Simulation summary

formula	space group	theory	E_f [eV/atom]
BaIn2Se4	Pnma, orthorhombic	r2SCAN+rVV10	-1.21
SrThAs2	R-3m	HSE06 hybrid DFT	-1.55
KNaZrTe3	P2_1/m, monoclinic	r2SCAN+rVV10	-1.10
LuAg4	I4/m, tetragonal	r2SCAN meta-GGA	-0.20
Sr2MgMoO6	I4/m	r2SCAN+U	-2.87
ZrTcSi	P-62m	r2SCAN meta-GGA	-0.95
niobium oxide diiodide	C2, monoclinic	optB86b-vdW	-1.36
TaNbO4Br2	Amm2, orthorhombic	HSE06+D3	-2.25